thermal ALD of Mo on Mo(110) from Mo(acac)3, then Al(CH3)3, doses: 10 Pa for 2 s then 100 Pa for 10 s, with 5 s purges, acac: acetylacetonate; a mean-field microkinetic model on rev-vdW-DF2 (worse than guessing on published processes) (remark: this model missed its lab check; the precursor already loosens a ligand as it lands; the model has no sink for the precursor's carbon, so any that stays limits growth; no growth of Mo, with solid C favoured; that may be false, as this functional puts deposition too far uphill; not yet steady); net Mo growth per cycle (400 °C): 0.00 atoms/nm²
thermal atomic layer deposition of Mo<sub>3</sub>Si from Mo(PF<sub>3</sub>)<sub>6</sub> followed by SiH<sub>2</sub>I<sub>2</sub> on the Si-terminated Mo<sub>3</sub>Si(110) surface, doses: 10 Pa for 2 s then 100 Pa for 10 s, with 5 s purges; a mean-field microkinetic model on optB88-vdW//rev-vdW-DF2 (worse than guessing on published processes) (remark: this model missed its lab check; no growth of Mo3Si; that may be false, as this functional puts deposition too far uphill); net Mo growth per cycle (400 °C): 0.00 atoms/nm²; net Si growth per cycle (400 °C): 0.00 atoms/nm²
thermal atomic layer deposition of MoSi<sub>2</sub> from Mo(PF<sub>3</sub>)<sub>6</sub> followed by Si<sub>2</sub>H<sub>6</sub> on the Si-terminated (112) surface of tetragonal MoSi<sub>2</sub>, doses: 10 Pa for 2 s then 100 Pa for 10 s, with 5 s purges; a mean-field microkinetic model on optB88-vdW//rev-vdW-DF2 (worse than guessing on published processes) (remark: this model missed its lab check; saturation is unsure, as dense layers rebuild the surface; no growth of MoSi2; that may be false, as this functional puts deposition too far uphill); net Mo growth per cycle (100 °C): 0.00 atoms/nm²; net Si growth per cycle (100 °C): 0.00 atoms/nm²; net Mo growth per cycle (200 °C): 0.00 atoms/nm²; net Si growth per cycle (200 °C): 0.00 atoms/nm²; net Mo growth per cycle (300 °C): 0.00 atoms/nm²; net Si growth per cycle (300 °C): 0.00 atoms/nm²